DFT results

According to GAM, CrCo8 (I4/mmm) has a density of states N(E) averaged over approximately E_F ± 0.2 eV of 1.155 states/eV per atom, a spin polarisation near the Fermi level of -35.67 % and a largest local magnetic moment (spin contribution) of 2.710 Bohr magnetons.
According to PBEsol, CoCu₃Pt₄ (P4/mmm) (on the lattice of CoCu3Al4) has a magnetization M of 0.35 Bohr magnetons per atom.
At the LDA level, CsRbSn2O3 (R-3m) (remark: doubtful: it includes the strain energy of another functional's geometry) shows a ΔE_f of -1.62 eV atom⁻¹.
According to Stillinger-Weber (force field), HgZn₆S₇ (R3m) has a mean atomic volume of 20.5 Å³/atom.
At the PBEsol level, La2AsBi (P4/mmm) shows a ΔE_f of -1.23 eV atom⁻¹.
According to HSE06, chalcopyrite AgAlS₂ (+2% biaxial strain in the (100) plane) has a cell length c of 10.59 Å, a ρ of 3.817 g/cc, a mean nearest-neighbor separation of 2.346 Å, a shortest S nearest-neighbour distance of 2.265 Å, a longest S–X distance (X = first-shell neighbor) of 2.591 Å and a strain component in the direction normal to (100) of -2.572 %. As measured, unstrained AgAlS2 (chalcopyrite, I-42d) has a = 5.707, c = 10.28 Å (298 K) and a density of 3.94 g/cm³.
At the HSE06 level, GaSiO3 (P-31m) (+0.75% shear strain between [1-100] and [0001]) shows a mean nearest-neighbor separation of 1.800 Å, a shortest Si nearest-neighbour distance of 1.772 Å and a longest Si–X distance (X = first-shell neighbor) of 1.774 Å.
At the MS0 level, VRu2Ga (Fm-3m) shows a mean atomic volume of 13.3 Å³/atom.